DFT results

We ran HSE06@PBE on a 2D form of PbPS₃ and found that its theoretical minimum direct band gap is 2.946 eV.

We ran DFT-PBE on orthorhombic tantalum(V) oxide in Pmm2, No. 25 and found that its a-axis lattice constant is 3.864 Å, its lattice parameter b is 7.411 Å, its c is 6.229 Å, its crystallographic density Dx is 8.227 g/cc, its nearest-neighbor distance averaged over all atoms is 1.948 Å and its shortest distance between tantalum and a neighbouring atom is 1.929 Å. As measured, Ta2O5 (phase not stated) has a density of 8.2 g/cm³ (printed as specific gravity).